Calculated properties

According to hybrid DFT (HSE06), a film with its surfaces parallel to the (100) planes of Ti2Pd2Ag (about 15 Å thick (on the ordered crystal's own axes), with Au for the outermost Pd) has a calculated band-gap energy of 0.00 eV.
According to hybrid DFT (HSE06), PtZn3 [#139] has a density of electronic states g(E) within roughly 0.4 eV on either side of the Fermi level of 0.184 states/eV per atom.
According to DFT (r2SCAN), In_Ag in ordered Sr0.75Ca0.25Ag [#123] (1 in 16) has a lattice parameter a of 5.463 Å, a lattice parameter c of 7.696 Å, an average distance from the dopant site to its 14 nearest neighbors of 3.569 Å and a relative change in volume per atom of 0.754 %.
According to DFT (PBEsol), a film with its surfaces parallel to the (11-20) planes of Ag5Al (about 9 Å thick ({110} on the underlying cubic axes), with Cd for the outermost Ag) has an avg. NN distance r_NN of 2.752 Å and a vertical distance between the top and bottom atoms of 7.625 Å.
At the DFT (PBEsol) level, La2Cu6P3 [#189] (remark: without LO-TO splitting) shows a highest-frequency Γ mode without LO–TO splitting of 326 cm⁻¹.
According to N12-SX, the (11-20) face of ScInAl [#187] (11.6 Å film) (remark: doubtful: it includes the strain energy of another functional's geometry) has a γ_surf of 1.10 J/m².
According to hybrid DFT (HSE06), the (0001) face of Cs2TaBr6 [#164] (12.5 Å film) has a density of electronic states g(E) within roughly 0.2 eV on either side of the Fermi level of 0.904 states/eV per atom.
At the DFT (PBEsol) level, Si_Ga (site 2 of 3) in Ba2PtPd3Ga4 [#21] (1 in 12) shows a substitution energy E_sub of 0.02 eV.